formula  case  theory  remark  isotropic ⁷⁵As hyperfine coupling a [MHz]  axial ⁷⁵As hyperfine coupling b (A∥ = a + 2b) [MHz]
ZB gallium arsenide  O–N defect pair (OAs–NAs), charge 0, spin 1/2, about Cs symmetry, nucleus: As with 4 Ga at 2.44 to 2.55 Å, 2.55 Å from the atom with the most spin, mean of 2 alike  r2SCAN on HSE06 geometries  this charge is never the stable one; the isotropic part lacks core polarization; in a test radical the isotropic part was over 25% off the all-electron value  157  22.9